Calculated properties

Formula; Case; Method; Remark; Desorption energy of the gaseous product [eV]
amorphous SiO2 with 2.1 OSiMe3 and 2.1 OH per nm²; etch step (*O)3Si(OSi(CH3)3) + HF(g) + NH3(g) → (*O)2SiF(OSi(CH3)3) + *OH + NH3(g) (HF breaking the Si-O back bond, with NH3 as the proton's relay), at the Si that starts bonded to O at 1.59, O at 1.61, O at 1.65 and O at 1.65 Å, whose 1.61 Å bond breaks, 1.45 nm² cell; HSE06-D3(BJ)//r²SCAN+rVV10 with a CCSD(T) cluster correction; "not checked against measurements; a better way to the gas may need less; one patch of a glass that a learned potential made; one site of one small amorphous model"; 0.58